Computed values

Task: estimate the PBE+D3(BJ) result for Sn₂SSe₂Te (space group P3m1, No. 156).
Answer: ρ_calc 5.993 g/cc, average nearest-neighbour interatomic distance 2.772 Å, length of lattice vector a 3.819 Å, lattice constant c 12.18 Å and mean bond length between the Sn site and its 6 nearest neighbours 2.905 Å